(100) RbKS3 surface (Cmc21, No. 36), 11.0 Å thick film / HSE06@PBE / calculated bandgap 2.5 eV
(100) ordered Hf0.5Zr0.5O2 surface (Pmmn, No. 59), 7.1 Å thick film / PBE0@PBE / calculated bandgap 6.2 eV